ScBiO4 [Cmmm, #65], +0.5% (010) biaxial strain / MACE-MPA-0 (machine-learned potential) / ΔE vs. the undeformed cell 0.735 meV atom⁻¹ / average in-plane stress (tensile positive) 1.729 GPa
Nb2GeSe2 [R-3m], -3.6% uniaxial strain along [1-100] / r²SCAN+D3(BJ) / ΔE vs. the undeformed cell 8.991 meV atom⁻¹ / σ (uniaxial, tension positive) -4.057 GPa
UPtSn [P-62m], +0.5% uniaxial strain along [1-100] / PET-OMat-S (machine-learned potential) / ΔE vs. the undeformed cell 0.136 meV atom⁻¹ / σ (uniaxial, tension positive) 0.352 GPa
Mn3Sn [Fm-3m], -4.5% uniaxial strain along [001] / OFR2 (remark: not the ground state; doubtful) / ΔE vs. the undeformed cell 1.162 meV atom⁻¹ / σ (uniaxial, tension positive) -1.047 GPa
NiCu4Al2 [R-3m, #166], +1.6% uniaxial strain parallel to [11-20] / EAM (force field) / ΔE vs. the undeformed cell 0.456 meV atom⁻¹ / σ (uniaxial, tension positive) 0.659 GPa
1T-hafnium diselenide [P-3m1, #164], +4.5% uniaxial strain parallel to [1-100] / HSE06+D3 (remark: doubtful: two programs disagree under rev-vdW-DF2) / ΔE vs. the undeformed cell 17.31 meV atom⁻¹
Sn3Ge2Si7 [P3m1], -2% biaxial strain in the (11-20) plane / GGA-PBEsol / ΔE vs. the undeformed cell 8.729 meV atom⁻¹ / average in-plane stress (tensile positive) -2.970 GPa
In7PAs4Sb2 [R3m, #160], +4.5% (10-10) biaxial strain / PET-OMat-S (machine-learned potential) / ΔE vs. the undeformed cell 30.86 meV atom⁻¹ / average in-plane stress (tensile positive) 3.348 GPa
Pb4Sn3S6Se [Cm], +1% uniaxial strain along [010] / GGA-PBEsol / ΔE vs. the undeformed cell 0.427 meV atom⁻¹ / σ (uniaxial, tension positive) 0.615 GPa
Fe2PtPd4Ni5 [Pm], +2.25% biaxial strain in the (001) plane, other dimensions held / EAM (force field) / ΔE vs. the undeformed cell 13.31 meV atom⁻¹ / average in-plane stress (tensile positive) 7.074 GPa
TaW4MoAs6 [P3m1, #156], -0.8% uniaxial strain parallel to [0001] / SevenNet-0 (machine-learned potential) / ΔE vs. the undeformed cell 0.736 meV atom⁻¹ / σ (uniaxial, tension positive) -1.452 GPa
FeCoSi [P3m1, #156], +2% (11-20) biaxial strain / GGA-PBEsol (remark: doubtful) / ΔE vs. the undeformed cell 10.06 meV atom⁻¹
TlNiAlF6 [P312, #149], +1.2% (0001) biaxial strain / MACE-MPA-0 (machine-learned potential) / ΔE vs. the undeformed cell 1.619 meV atom⁻¹ / average in-plane stress (tensile positive) 1.327 GPa
La12PdAuIn4 [P-62m, #189], -2.25% (0001) biaxial strain / r²SCAN (remark: doubtful) / ΔE vs. the undeformed cell 4.963 meV atom⁻¹
ordered KFeAl0.5Ga0.5H6 [C2, #5], +1.5% (001) biaxial strain / PET-OMAD-S+D3(BJ) (machine-learned potential) / ΔE vs. the undeformed cell 0.803 meV atom⁻¹ / average in-plane stress (tensile positive) 0.825 GPa
barium ruthenate (BaRuO3) [P6_3mc, #186], -3% (10-10) biaxial strain / PET-MAD-S 1.6 (machine-learned potential) / ΔE vs. the undeformed cell 15.63 meV atom⁻¹ / average in-plane stress (tensile positive) -5.308 GPa
Cu2Sb-type manganese aluminum germanide, +1% uniaxial strain parallel to [100] / r²SCAN (remark: doubtful) / ΔE vs. the undeformed cell 0.540 meV atom⁻¹ / σ (uniaxial, tension positive) 1.244 GPa
PbSn2Se3 [Immm], +2.25% biaxial strain in the (001) plane / HSE / ΔE vs. the undeformed cell 7.261 meV atom⁻¹ / average in-plane stress (tensile positive) 2.045 GPa
ordered BaLaCuSe1.5S1.5 [Pm, #6], +3% (001) biaxial strain / PET-MAD-S 1.6+D3(BJ) (machine-learned potential) / ΔE vs. the undeformed cell 14.33 meV atom⁻¹ / average in-plane stress (tensile positive) 2.631 GPa
ZrIr7 [Fm-3m], +1% uniaxial strain along [110] / PET-OMat-S (machine-learned potential) / ΔE vs. the undeformed cell 2.076 meV atom⁻¹ / σ (uniaxial, tension positive) 4.372 GPa
A-lanthana, +1.5% [1-100]/[0001] shear strain / r²SCAN / ΔE vs. the undeformed cell 0.742 meV atom⁻¹ / shear stress component 0.967 GPa
RhNi2Cu2Al5 [P4mm], -1% biaxial strain in the (001) plane / GGA-PBEsol (remark: doubtful) / ΔE vs. the undeformed cell 1.291 meV atom⁻¹
Pd7Cd [Fm-3m, #225], -1.2% (110) biaxial strain / GFN1-xTB (tight binding) / ΔE vs. the undeformed cell 1.104 meV atom⁻¹ / average in-plane stress (tensile positive) -1.345 GPa
Ag9Cu [C2/m, #12], +2% uniaxial strain parallel to [001] / GFN1-xTB (tight binding) / ΔE vs. the undeformed cell 0.720 meV atom⁻¹ / σ (uniaxial, tension positive) 0.813 GPa
tetragonal TiIr, uniaxially strained by -2.4% along [001], zero transverse strain / HSE (remark: doubtful) / ΔE vs. the undeformed cell 10.06 meV atom⁻¹
Hf3Zr2N4 [C2/m, #12], +2.4% (001) biaxial strain / MACE-MPA-0 (machine-learned potential) / ΔE vs. the undeformed cell 18.40 meV atom⁻¹ / average in-plane stress (tensile positive) 8.965 GPa
Pb9Sb8S21 [C2/c], +1.12% shear strain between [100] and [010] / GGA-PBEsol / ΔE vs. the undeformed cell 0.246 meV atom⁻¹ / shear stress component 0.284 GPa
Mo2Cr3C2 [C2/m, #12], +1.2% uniaxial strain parallel to [100] / GGA-PBEsol / ΔE vs. the undeformed cell 1.279 meV atom⁻¹ / σ (uniaxial, tension positive) 3.643 GPa
Nb4V2Mo3 [P-3m1, #164], -2% (0001) biaxial strain / GGA-PBEsol (remark: doubtful) / ΔE vs. the undeformed cell 7.837 meV atom⁻¹
Na2HgSnS2Te2 [Fmm2, #42], +1% uniaxial strain parallel to [001] / PET-MAD-S 1.6 (machine-learned potential) / ΔE vs. the undeformed cell 0.215 meV atom⁻¹ / σ (uniaxial, tension positive) 0.219 GPa
V6MnCo [Cmmm], +1.5% biaxial strain in the (010) plane, other dimensions held / PET-OMat-S (machine-learned potential) / ΔE vs. the undeformed cell 7.786 meV atom⁻¹ / average in-plane stress (tensile positive) 6.476 GPa
Ta6Mo [I4/mmm], -4.5% biaxial strain in the (110) plane / PET-OMat-S (machine-learned potential) / ΔE vs. the undeformed cell 55.89 meV atom⁻¹ / average in-plane stress (tensile positive) -12.96 GPa